First-principles data

Crystal  Space group  System  Functional  Result
Mg3Pt6CoNi2  C2/m, #12  -  PBEsol  volume 13.9 Å³/atom
ordered Sn0.5Ge0.5O2  Cmmm, #65  under biaxial strain of +3% in the (001) plane  B1WC  calculated band gap 2.30 eV
La4Ni3PtSi4  C2  -  r2SCAN  mean distance from Ni to its 3 nearest neighbours 2.360 Å; mean distance from Pt to its 3 nearest neighbours 2.497 Å
MgSbO2F  P21/m, #11  -  rVV10  mean distance from the Mg site to its 4 nearest neighbours 2.033 Å
CuAgHgSnS4  I-4, #82  -  PET-OMat-S (machine-learned potential)  shear modulus (Hill average) 18.39 GPa; Young's modulus (Hill average) 49.73 GPa; highest zone-centre vibration of the computed cell 311.1 cm⁻¹; energy of mixing from Cu2HgSnS4 and Ag2HgSnS4 in the I-42m structure -1.388 meV/atom; Poisson's ratio (Hill average) 0.352; longitudinal speed of sound in a polycrystal 3.839 km/s
CrRh  Pmma  -  MS-B86bl  density of states within about 0.2 eV of the Fermi level 1.008 states/eV per atom; mean Fermi velocity 3.538 10⁵ m/s
Sr3Co2O6  I4/mmm  -  PBEsol+U  calculated band gap 0.00 eV
Ag3ZrF7  Cm  -  r2SCAN  lowest optical phonon at the zone centre (negative if imaginary) 19.48 cm⁻¹; mean electronic relative permittivity 2.948; long-wavelength refractive index (mean over directions) 1.717
SrLaAg2Sn2  P-3m1, #164  -  HSE06  elastic constant C33 52.35 GPa; elastic constant C44 26.17 GPa; Poisson's ratio (Hill average) 0.242; longitudinal speed of sound in a polycrystal 3.600 km/s; transverse speed of sound in a polycrystal 2.099 km/s; elastic Debye temperature 228.3 K
InTiGa2  P4/mmm, #123  -  HSE03  volume 17.5 Å³/atom
BiAlPAs  R3m  -  r2SCAN  volume 27.5 Å³/atom
HfPtSe3Te  P3m1  +0.75% biaxial strain in the (0001) plane  r2SCAN+D3(BJ)  lowest optical phonon at the zone centre (negative if imaginary) 21.71 cm⁻¹
Ag2La2ON3  Pm, #6  -  PBEsol  volume 14.4 Å³/atom
LiVOsGe  F-43m  on the lattice of LiVOsSi  SCAN  calculated smallest direct gap 1.137 eV
Ti3Ru4Cu  R-3m, #166  -  r2SCAN  resistivity at 300 K 27.2 μΩ cm
LiBaIrH6  F-43m  -  PBEsol  volume 12.1 Å³/atom